DFT results

- YCrNbO6 in P2/c: r2SCAN+U formation enthalpy -3.0 eV per atom
- hexagonal TiV2O4 in P6_3mc, no. 186: r2SCAN+U (remark: not an altermagnet) transport spin polarization for the optimal current direction 0.00 %, maximal altermagnetic spin-splitting energy 0.00 eV, average altermagnetic spin splitting 0.000 eV
- orthorhombic Na2CuO2 in Cmc2_1, no. 36: r2SCAN+U crystal density 3.88 g/cm³, energy relative to competing phases -10 meV per atom
- tetragonal Sr3Cr2O6 in I4/mmm, no. 139: r2SCAN+U formation enthalpy -2.8 eV per atom
- orthorhombic Ca3IrO5 in Pmma, no. 51: r²SCAN (remark: the magnetic order is undecided) net magnetic moment μ 0.0 Bohr magnetons per atom
- monoclinic Fe2VO5 in C2/c, no. 15: r2SCAN+U maximal altermagnetic spin-splitting energy 0.45 eV, average altermagnetic spin splitting 0.162 eV
- NaSrRuTcO6 in R3: r²SCAN largest atom-resolved magnetic moment 1.26 Bohr magnetons, saturation magnetization 0.00 T, min(E_non-FM) − E_FM -210 meV per magnetic atom
- monoclinic Pd5As3 in P2_1/m, no. 11, compare: mixture: BEEF-vdW DFT formation energy E_form (BEEF-vdW) -0.310 eV per atom, BEEF-vdW ensemble spread in E_form 0.083 eV per atom, uncertainty in the energy above the competing-phase mixture 16 meV per atom, share of ensemble functionals that energetically favor it over the mixture of competing phases 56 %
- hexagonal Ca3Ni4 in P-6m2, no. 187: r²SCAN formation enthalpy 0.0 eV per atom
- Ba3ScInN4 in Pmm2: r²SCAN volume per atom 23 Å3/atom
- orthorhombic MgIrO4 in Pnc2, no. 30: r²SCAN B_0 162 GPa
- hexagonal Zn2GaMoO5 in P6_3/mmc, no. 194: r2SCAN+U volume per atom 12 Å3/atom
- monoclinic LaAu3C3 in P2/m, no. 10: r²SCAN net magnetic moment μ 0.0 Bohr magnetons per atom
- L12 Mn3Ir in Pm-3m: r²SCAN B_0 144 GPa
- monoclinic Al2Si2O5(OH)4 in Cc, no. 9: r2SCAN+rVV10 crystal density 2.66 g/cm³, energy relative to competing phases 9 meV per atom, atomisation energy per atom 5.53 eV per atom [expt.: density 2.6 g/cm³ (dickite, 298 K, X-ray)]
- trigonal Cu3Si2O7 in P-3m1, no. 164: r2SCAN+U net magnetic moment μ 0.0 Bohr magnetons per atom
- orthorhombic BiFe3O6 in P2_12_12_1, no. 19: r2SCAN+U+rVV10 volume per atom 12 Å3/atom
- monoclinic Nd2MnTiO6 in P2_1/c, no. 14: HSE06 (remark: 4f levels left out) computed bandgap 3.0 eV
- orthorhombic Ni5B3 in Pnma, no. 62: r²SCAN crystal density 7.78 g/cm³, energy relative to competing phases 70 meV per atom, atomisation energy per atom 5.45 eV per atom, N(E_F) 0.46 per eV per atom
- tetragonal ZrMoGa3 in I4/m, no. 87, nonmagnetic calculation: r²SCAN formation enthalpy -0.3 eV per atom
- triclinic Ba2TaO5 in P1, no. 1: r²SCAN computed bandgap 3.9 eV
- double perovskite CaMnTi2O6 in P4_2mc, no. 105: r2SCAN+U B_0 186 GPa
- monoclinic Na5Cd4ReO10 in C2/m, no. 12: r2SCAN+rVV10 crystal density 6.14 g/cm³, energy relative to competing phases 57 meV per atom, atomisation energy per atom 4.01 eV per atom
- orthorhombic calcium metaborate in Pbcn, no. 60: r²SCAN computed bandgap 6.0 eV
- monoclinic Li6O2(O2) in C2, no. 5: r²SCAN crystal density 2.11 g/cm³, energy relative to competing phases 23 meV per atom, atomisation energy per atom 3.86 eV per atom
- orthorhombic Y2BiO5 in Immm, no. 71: r2SCAN+rVV10 formation enthalpy -2.7 eV per atom
- TiNiP in Pnma: r²SCAN room-temperature resistivity 85 μΩ cm
- SrY3HfN5 in P3m1: r²SCAN formation enthalpy -1.7 eV per atom
- tetragonal HfNi2N in P4/nmm, no. 129: r²SCAN computed bandgap 0.0 eV
- MoAsO4 in Pna21: r2SCAN+U largest atom-resolved magnetic moment 0.51 Bohr magnetons, saturation magnetization 0.00 T, min(E_non-FM) − E_FM -1 meV per magnetic atom
- β-nickel monoaluminide: r²SCAN net magnetic moment μ 0.0 Bohr magnetons per atom
- tetragonal V9Cr3Ni4 in P-42m, no. 111: r²SCAN modulus of elasticity in shear 108 GPa, Young's modulus 272 GPa